Crystal & Symmetry & Case & Method & Remark & Result \\
\hline
Al1 O3 Ti1 & R-3 & (11-20) surface plane, film thickness 7.4 Å & PBE & doubtful & electronic density of states near the Fermi level (within about 0.2 eV) 0.158 states/eV per atom; spin polarisation near the Fermi level -67.72 % \\
Ga2 Li1 Ru1 & Fm-3m & (110) surface plane, film thickness 8.6 Å & optB88-vdW & - & electronic density of states near the Fermi level (within about 0.2 eV) 0.389 states/eV per atom \\
Mn1 P1 & - & (100) thin film, film thickness ~8 Å & PBE & - & electronic density of states near the Fermi level (within about 0.2 eV) 0.684 states/eV per atom; spin polarisation near the Fermi level -14.29 %; largest atomic spin magnetic moment 2.450 μB \\
Bi1 Br2 Cr1 S2 & Pmm2 & 2D form, 1 monolayer & LDA & - & electronic density of states near the Fermi level (within about 0.2 eV) 0.264 states/eV per atom; spin polarisation near the Fermi level 99.99 %; largest atomic spin magnetic moment 3.333 μB \\
Ge4 Sc1 Ta1 & F222 & (110) surface plane, film thickness 8.8 Å & WC & - & electronic density of states near the Fermi level (within about 0.2 eV) 0.552 states/eV per atom \\
Ge1 Ni1 Pd1 Si1 & P21/m & (010) surface plane, film thickness 6.9 Å & PBE & - & electronic density of states near the Fermi level (within about 0.2 eV) 0.406 states/eV per atom \\
ZrTiSi2 & Pmn21 & - & LDA & - & electronic density of states near the Fermi level (within about 0.2 eV) 0.304 states/eV per atom \\
rocksalt TiC & Fm-3m & (110) surface plane, film thickness 6.1 Å & LDA & - & electronic density of states near the Fermi level (within about 0.2 eV) 0.249 states/eV per atom \\
L10 CoPt & - & (101) surface plane, film thickness 10.9 Å & LDA & - & electronic density of states near the Fermi level (within about 0.2 eV) 1.264 states/eV per atom; spin polarisation near the Fermi level -66.92 %; largest atomic spin magnetic moment 1.989 μB \\
Ba1 Si1 & Cmcm & (100) surface plane, film thickness 12.3 Å & PBEsol & - & electronic density of states near the Fermi level (within about 0.2 eV) 0.674 states/eV per atom \\
Cd1 La2 Rh2 & P4/mbm & (100) surface plane, film thickness 7.6 Å & PBEsol & - & electronic density of states near the Fermi level (within about 0.2 eV) 0.611 states/eV per atom \\
ordered Ta0.5Nb0.5 & Cmme & (010) surface plane, film thickness 9.4 Å & PBE & - & electronic density of states near the Fermi level (within about 0.2 eV) 1.441 states/eV per atom \\
As1 Nb1 P1 Ta1 & Imm2 & (100) surface plane, film thickness 8.4 Å & PBEsol & - & electronic density of states near the Fermi level (within about 0.2 eV) 0.615 states/eV per atom \\
C3 Mo1 Si2 & Imm2 & (010) surface plane, film thickness 19.2 Å & r2SCAN & - & electronic density of states near the Fermi level (within about 0.2 eV) 0.354 states/eV per atom \\
Co2 Fe1 & - & (001) thin film, ~8 Å slab cut parallel to {0001} of the hexagonal parent structure, with Mn occupying the outermost Fe sites & r2SCAN & - & electronic density of states near the Fermi level (within about 0.2 eV) 0.784 states/eV per atom; spin polarisation near the Fermi level -65.30 %; largest atomic spin magnetic moment 3.575 μB \\
In1 Lu2 Pd2 & P4/mbm & (100) surface plane, film thickness 11.4 Å & r2SCAN & - & electronic density of states near the Fermi level (within about 0.2 eV) 0.538 states/eV per atom \\